[r2SCAN+rVV10] RbNaS (#129), at T = 300 K: lattice thermal conductivity (a) = 2.2 W/(m K), lattice thermal conductivity (b) = 2.2 W/(m K), lattice thermal conductivity (c) = 1.6 W/(m K)